First-principles data

When the reaction CH4(g) + H* → CH3* + H2(g) (exchange with a surface group; the two bonds swap partners) at a surface Si atom on 4H-SiC(0001) covered with H (0.98 nm² surface cell) is calculated with r2SCAN+rVV10, the formed C-Si bond length in the final state (FS) is 1.87 Å.